Simulation summary

| compound | case | functional | remark | result |
|---|---|---|---|---|
| unterminated Ru(0001) versus AlN(0001) bearing three NH2 and one NH3 per four top-layer Al atoms (one on each atom) | initial uptake of bis(ethylcyclopentadienyl)ruthenium after the inhibitor bis(dimethylamino)dimethylsilane (100 Pa; a layer with a one-molecule gap in each cell wherever it stays), partial pressure of the precursor: 10 Pa | transition-state theory on rev-vdW-DF2//r2SCAN+rVV10 (no better than guessing on published processes) | this method missed its lab check on sticking probabilities; first steps on ideal surfaces, not a film's selectivity; this approach missed its lab check on selectivity; uptake on AlN may be too low; uptake on Ru(0001) may be too high | log10 of the ratio of the uptake rate on Ru(0001) to that on AlN at 150 °C 37.0; log10 of the ratio of the uptake rate on Ru(0001) to that on AlN at 250 °C 30.6; log10 of the ratio of the uptake rate on Ru(0001) to that on AlN at 350 °C 25.9 |
| Ca-V co-doped wurtzite AlN with 8.33% Ca and 4.17% V on the cation sites | zero external stress, random alloy modelled by one Al42Ca4V2N48 SQS, no domain walls | LDA | not checked against measurements | e33 1.76 C/m2; e31 -0.63 C/m2; e15 -0.35 C/m2; e31,f -1.36 C/m2 |